At the G0W0@ωB97X-D3(BJ)//ωB97X-D3(BJ) level, gaseous GaCl2(NiPr2) (name: dichloro(diisopropylamido)gallium) (remark: not checked against measurements) shows a binding energy of occupied level 20 (counted from the highest, with levels of like energy grouped) of 23.3 eV, a binding energy of occupied level 21 (counted from the highest, with levels of like energy grouped) of 24.4 eV, a binding energy of occupied level 22 (counted from the highest, with levels of like energy grouped) of 25.0 eV, a binding energy of occupied level 23 (counted from the highest, with levels of like energy grouped) of 25.0 eV, a binding energy of occupied level 24 (counted from the highest, with levels of like energy grouped) of 26.9 eV and a binding energy of occupied level 25 (counted from the highest, with levels of like energy grouped) of 27.2 eV.